{"compound": "AlSiS3", "space_group": "P-31m", "method": "HSE06+D3", "shear modulus (Hill average) [GPa]": 19.56, "Young's modulus (Hill average) [GPa]": 49.41, "elastic constant C11 [GPa]": 168.8, "elastic constant C12 [GPa]": 40.34, "elastic constant C13 [GPa]": 3.36, "elastic constant C33 [GPa]": 21.95}
{"compound": "ferrous pseudobrookite (Ti2FeO5)", "method": "r²SCAN+rVV10", "largest spin moment on one atom [μB]": 3.545}
{"compound": "Ti3HfC2N2", "space_group": "R-3m", "system": "neutral interstitial oxygen atom, 32-atom cell", "method": "DFT (r2SCAN)", "density of states within about 0.4 eV of the Fermi level [states/eV per atom]": 0.302}
{"compound": "LuCu2Si2", "space_group": "I4/mmm", "system": "(100) surface, 7.7 Å film", "method": "HSEsol+SOC", "calculated band gap [eV]": 0.00, "measured": "bulk LuCu2Si2 (I4/mmm): band gap = 0 eV (a metal, no gap)"}
{"compound": "NbFeF6", "space_group": "Fm-3m", "system": "neutral niobium vacancy, 32-atom cell", "method": "DFT (r2SCAN)", "mean outward shift of the defect site's first shell of neighbours [Å]": 0.244, "largest shift of a host atom [Å]": 0.245}
{"compound": "Ni4Co2Ru5Fe3", "space_group": "Amm2", "method": "DFT (r2SCAN)", "density of states within about 0.4 eV of the Fermi level [states/eV per atom]": 1.128, "spin polarisation near the Fermi level [%]": -6.87, "largest spin moment on one atom [μB]": 3.031}
{"compound": "PbS", "space_group": "P21/m", "system": "Au substituting for Pb (6-fold site), 1 in 16", "method": "WC", "calculated widest gap near the Fermi level [eV]": 0.706, "calculated gap between filled and empty levels [eV]": 0.000, "measured": "undoped PbS (Fm-3m): band gap = 0.42 eV (300 K)"}
{"compound": "B4NP2As", "space_group": "Cm", "method": "DFT (LDA)", "density of states within about 0.2 eV of the Fermi level [states/eV per atom]": 0.058}
{"compound": "Zr4N5", "space_group": "I4/m", "system": "(1 0 0)-oriented surface, 14.4 Å film", "method": "DFT (PBEsol)", "surface energy [J/m²]": 1.54}
{"compound": "ZnRhIrTa", "space_group": "I-4m2", "system": "gallium on the zinc site, 20% Ga", "method": "hybrid DFT (HSE06)", "density of states within about 0.4 eV of the Fermi level [states/eV per atom]": 0.240}
{"compound": "Au2Yb", "space_group": "I4/mmm", "system": "(1 1 0)-oriented surface, 7.8 Å film", "method": "r²SCAN+D4", "remark": "doubtful: it includes the strain energy of another functional's geometry", "surface energy [J/m²]": 0.87}
{"compound": "Na4Br3Cl", "space_group": "Pm-3m", "method": "DFT (r2SCAN)", "remark": "doubtful: the differences between the cells may be largely numerical noise or rounding", "energy of mixing from NaCl and NaBr in the Fm-3m structure [meV/atom]": 10.25}
{"compound": "MgCa5", "space_group": "P-6m2", "system": "(11-20)-oriented surface, 7.6 Å film", "method": "MEAM (force field)", "surface energy [J/m²]": 0.47}
{"compound": "Al2CuPtRu2", "space_group": "P4/mmm", "system": "zinc on the platinum site, 1 in 4", "method": "hybrid DFT (HSE06)", "substitution energy [eV]": 1.28}
{"compound": "In8FeLa2", "space_group": "P4/mmm", "method": "hybrid DFT (HSE06)", "remark": "not the ground state", "density of states within about 0.4 eV of the Fermi level [states/eV per atom]": 0.394, "spin polarisation near the Fermi level [%]": -10.00, "largest spin moment on one atom [μB]": 3.093}
{"compound": "PdRuSc2", "space_group": "P4/mmm", "method": "PET-MAD-S 1.6 (machine-learned potential)", "elastic constant C44 [GPa]": 49.99, "Poisson's ratio (Hill average)": 0.275, "longitudinal speed of sound in a polycrystal [km/s]": 5.111, "transverse speed of sound in a polycrystal [km/s]": 2.847, "elastic Debye temperature [K]": 367.2}